DFT results

Pbca HfO2 doped with 6.25% Si on the cation sublattice plus 3.12% uncompensated vacancies on the O sublattice, no applied stress, one SQS realization with cell contents Hf30Si2O62; DFT-PBEsol (remark: not checked against measurements); total energy difference with respect to the polar Pca2_1 polymorph 3.4 meV per formula unit
non-polar orthorhombic (Pbcn) HfO2 with Sc on 12.5% of the cation sites and compensating vacancies on 3.12% of the O sites, stress-free, one quasi-random Hf28Sc4O62 cell; r2SCAN+rVV10 (remark: not checked against measurements); total energy difference with respect to the polar Pca2_1 polymorph 86.3 meV per formula unit